r2SCAN+rVV10 shifted to the HSE06 gap gives C16H23N3O6 (P1) an onset of direct absorption at 1 per μm of 3.61 eV, a calculated onset above band gap of 0.00 eV, an onset of direct absorption at 10 per μm of 3.62 eV, a direct absorption at 589 nm of 0.00 per μm and an efficiency of an ideal solar cell 0.5 μm thick by direct absorption of 0.9 %.